Mn2Al2SiGe (space group Imma) by SevenNet-l3i5 (machine-learned potential) → polycrystalline transverse sound velocity 2.761 km/s, elastic Debye temperature θD 380.8 K
Ga3AlN4 (space group I-42m), +2.4% biaxial strain in the (001) plane by GGA-PBEsol → strain-induced change in total energy 9.677 meV/atom, average in-plane normal stress (+ tensile, − compressive) 5.760 GPa
RbCsSb2F8 (space group C2, monoclinic) by GGA-PBEsol → theoretical smallest valence-to-conduction band gap at the same k-point 4.343 eV
RbI2 (space group I4/mmm, tetragonal) by r²SCAN → lowest optical phonon frequency at Γ (imaginary shown as negative) 16.71 cm^-1